Computed values

r2SCAN, intrinsic part, bands filled at 300 K gives TaW$_{2}$ [Fmmm] a σ$_{SH}$ (r2SCAN, spin ∥ spin current) of 162 ħ/e S/cm and a spin-Hall conductivity (SHC) at the r²SCAN level of -987 ħ/e S/cm.
r2SCAN predicts that Ba$_{3}$AlN$_{3}$ [P2$_{1}$/c] has an atomic volume of 19.7 Å^3/atom.
r2SCAN with independent particles and HSE06's gap, at long wavelengths predicts that Sr$_{2}$AuO$_{3}$ [Cmcm] has a zero-frequency birefringence at the independent-particle level of 0.109 and a zero-frequency IPA refractive index n(0) of 2.26.
r2SCAN predicts that Heusler Co$_{2}$TaSn has a magnetic moment per atom of 0.75 μ_B/atom.